First-principles data

Crystal, Symmetry, Case, Method, Remark, Result
β-Si3N4(0001) with 6.0 NH2 and 6.0 NH per nm², -, "reaction N-H* + VO(OiPr)3 → N-VO(OiPr)2* + iPrOH (first ligand exchange), 1.50 nm² cell", HSE06-D3(BJ)//r2SCAN+rVV10, not checked against measurements, reactant adsorption energy (negative if bound) -1.01 eV; reaction energy from separated reactants to separated products -0.33 eV; energy change from separated reactants to products still adsorbed on the surface -0.76 eV; desorption energy of the gaseous product 0.43 eV
gaseous SbCl2, -, name: antimony dichloride, G0W0@ωB97X-D3(BJ)//ωB97X-D3(BJ), not checked against measurements, "ionisation energy of occupied level 1, counted from the highest, degenerate levels grouped 8.5 eV; ionisation energy of occupied level 2, counted from the highest, degenerate levels grouped 11.1 eV; ionisation energy of occupied level 3, counted from the highest, degenerate levels grouped 11.5 eV; ionisation energy of occupied level 4, counted from the highest, degenerate levels grouped 11.7 eV; ionisation energy of occupied level 5, counted from the highest, degenerate levels grouped 12.1 eV; ionisation energy of occupied level 6, counted from the highest, degenerate levels grouped 12.3 eV"
bare Rh(111) facet, -, "reaction MoCl4* → MoCl3* + Cl* (further dissociation; following MoCl5 → MoCl4* + Cl*; the grafted Mo is bonded to three Rh of the surface), 0.99 nm² surface cell", transition-state theory on rev-vdW-DF2//r2SCAN+rVV10, not checked against measurements; its electronic state is in doubt; r2SCAN+rVV10's magnetism here may be an artefact, log10 of the rate constant in s⁻¹ at 100 °C 8.9; log10 of the rate constant in s⁻¹ at 200 °C 9.7; log10 of the rate constant in s⁻¹ at 300 °C 10.2; log10 of the rate constant in s⁻¹ at 400 °C 10.6
protonolysis reaction InCl3(g) + CH3CH2OH(g) → In(CH3CH2O)Cl2(g) + HCl(g), -, -, ωB97X-D3(BJ), -, length of the newly formed In–O bond in the first product 1.95 Å; Mayer bond order of the first product's new indium–oxygen bond 1.00; partial atomic charge (Hirshfeld) on In in product 1 0.70 e; d(H–Cl) of the new bond in the second product 1.28 Å; MBO(H–Cl) for the new bond in the second product 0.99
NiSi2, Fm-3m, Al on Si's site near Si on Ni's site, r2SCAN, not checked against measurements; the real crystal may never be dilute in its defects, formation-energy difference from Al_Ni -0.67 eV
rhombohedral perovskite LaAlO3, -, "Hf-N pair (Hf_Al–N_O), charge 0, atom: Hf with 1 N at 1.98 Å and 5 O at 2.03 to 2.09 Å, part of the defect", PBEsol ΔSCF on r2SCAN geometries, "such values missed their lab check, which had only other elements; the frozen core may make Hf's shifts 10 to 20% too large", Hf 4f BE shift referenced to the hafnium-on-aluminum defect with charge +1 -0.79 eV
clean α-Al2O3(0001) slab, -, "Cl atom (bonded to Nb; Cl-Nb 2.44 Å) of intact adsorbed NbCl5, adsorbed at an areal density of 0.73/nm²", r2SCAN ΔSCF on r2SCAN+rVV10 geometries, "not checked against measurements; at best metastable, as a reacted form is lower; less sure, as electrons probably drifted into a level that the hole pulls down", "Cl 2p3/2 chemical shift referenced to gas-phase NbCl5, mean of 5 Cl bonded to Nb -3.02 eV; CLS_FS of Cl 2p3/2 with respect to Cl bonded to Nb in gaseous NbCl5, a mean over 5 such atoms -1.05 eV"
defective α-AlF3(01-12) surface with one AlF3 added as an ad-unit, -, "ligand transfer F* + AlCl(CH3)2 → CH3* + AlFCl(CH3), which hands CH3 to the added Al atom (originally bonded to 5 F; already with 1 CH3 in place of as many F), 1.92 nm² surface cell", r2SCAN+rVV10, not checked against measurements, "reactant adsorption energy before reaction (negative means binding) -2.26 eV; reaction energy from the separated reactants to the separated products 0.50 eV; reaction energy with products still adsorbed, relative to the separated reactants -2.54 eV; product desorption energy 3.03 eV"
"indium gallium oxide (amorphous, 1 In per 2 Ga)", -, "Ga atom (bonded to 5 O; to 4 O without the defect; 3.85 Å from the defect) at an O vacancy holding two H (charge 0; as two H on metals; the missing O was bonded to 2 Ga; nearest metals Ga at 1.7 Å, Ga at 1.9 Å, Ga at 2.6 Å, In at 3.4 Å and In at 3.5 Å)", LAK on r2SCAN geometries, such values missed their lab check; a learned potential made the glass; includes a lasting rearrangement of the glass, ⁷¹Ga QCC (C_Q) 16.7 MHz
one additional F atom incorporated in an amorphous W4N matrix, -, "not ZPE-corrected, mean across cells", r2SCAN, "not checked against measurements; an unconverged hop may be higher; a cell of the glass isn't fully settled; the settled glass's own saddles weren't calculated, which makes the barrier unsure; for H in metallic glasses such barriers are mostly above the measured ones; a learned potential made the glass", energy barrier to permeation per permeating atom measured from gas-phase F2 0.09 eV
NH3(a) + Cl(a) → NH2(a) + HCl(a) on Ni2Al3(10-11) (Al-terminated), -, -, RPBE//rev-vdW-DF2, not checked against measurements, reaction energy with each species adsorbed separately 1.25 eV
a-InGaZnO (In:Ga:Zn = 4:1:1), -, nearest metal to an H on metal at an O vacancy holding one H (charge +1), HSE06 ΔSCF on r2SCAN geometries, not checked against measurements; a learned potential made the glass, 1σ scatter in ΔEB(Ga 2p) over 6 sites where the atom is Ga 0.22 eV
"CoCp2 adsorbed on Ge(100)-(2×1), with one Cl on each dimer atom", -, "non-dissociative adsorption, θ = 0.78 nm⁻²", r2SCAN+rVV10, "the gap nearly closes, so it's sensitive to the cell and method", net Bader charge of the adsorbate 0.62 e; VL shift upon adsorption -2.34 eV; adsorbate spin magnetic moment from Hirshfeld partitioning (absolute value) 0.32 Bohr magnetons
pristine C54 TiSi2(001), -, "N atom (in C8H24N4Ta; bonded to 2 C and Ta; N-C 1.44 to 1.46 Å, N-Ta 2.04 Å) of reacted Ta(NMe2)5 (split into C8H24N4Ta (on Si and Ti) and C2H6N (on Ti)), adsorbed at an areal density of 0.64/nm²", r2SCAN ΔSCF on r2SCAN+rVV10 geometries, "not checked against measurements; the thin slab distorts; the surface is metastable, as it has a lower form; other products may be lower", "core-level N 1s binding-energy shift (relative to N bonded to 2 C and Ta in gaseous Ta(NMe2)5, a mean over 5 such atoms, after adding the adsorbate-free surface's work function) -0.75 eV; initial-state part of the N 1s shift (relative to N bonded to 2 C and Ta in gaseous Ta(NMe2)5, a mean over 5 such atoms, after adding the adsorbate-free surface's work function) 1.21 eV; final-state (screening) part of the N 1s shift (relative to N bonded to 2 C and Ta in gaseous Ta(NMe2)5, a mean over 5 such atoms, after adding the adsorbate-free surface's work function) -1.96 eV"
polar orthorhombic (Pca21) ZrO2 with Ti on 12.5% of the cation sites, -, "clamped to the polar phase's (111) plane at 0% biaxial strain, in its own lowest orientation, one quasi-random Zr28Ti4O64 cell", HSE06 on r2SCAN+rVV10 geometries, not checked against measurements, energy relative to the polar o-phase (Pca2_1) film 0.0 meV per formula unit
oxidative addition RhCl(PF3)(g) + CH3OH(g) → RhH(CH3O)Cl(PF3)(g), -, -, CCSD(T)//ωB97X-D3(BJ), "the same calculation in ωB97M-V missed its lab check on activation energies; its basis overbinds saddles with such heavy atoms, so the barrier is probably too low", "ΔH‡ (298 K, triplet path, vs. separated reactants) 109.2 kJ/mol"